Formula	System	Method	Remark	Result
polar Pca2₁ ZrO2 containing Eu on 6.25% of cation sites together with compensating O-site vacancies on 1.56% of O sites	at zero stress, one Zr30Eu2O63 SQS realization, spatially uniform switching, roles of polar and spacer layers exchanged	r²SCAN+rVV10	4f levels left out	volume per cation site (TS) 34.37 Å^3; calculated E_gap (at the transition state) 4.4 eV
(Mg, Si)-codoped w-GaN with Mg on 16.7% and Si on 16.7% of cation sites	Ga32Mg8Si8N48 SQS (one configuration), (0001) film strained biaxially by +2%, homogeneous +P to -P or reverse switching through the layered hexagonal structure	r²SCAN+rVV10	-	volume per cation site (TS) 21.33 Å^3; c/a ratio at the transition state 1.464; calculated E_gap (at the transition state) 2.0 eV
polar orthorhombic (Pca21) Hf0.5Zr0.5O2 with Ca on 3.12% of the cation sites and Ta on 6.25% of the cation sites	zero external stress, random alloy modelled by one Zr15Hf14Ta2CaO64 SQS	r²SCAN+rVV10	-	cell volume divided by the number of cation sites 33.49 Å^3; mean polar shift of the anions from ideal fluorite positions 0.288 Å
wurtzite Al0.75Sc0.25N with Zn on 4.17% of the cation sites and Zr on 4.17% of the cation sites	stress-free, one quasi-random Al32Sc12Zr2Zn2N48 cell, lowest unconstrained path found for polarization reversal in 48 formula units	r²SCAN+rVV10	-	volume per cation site (TS) 23.24 Å^3; c/a ratio at the transition state 1.533; calculated E_gap (at the transition state) 3.0 eV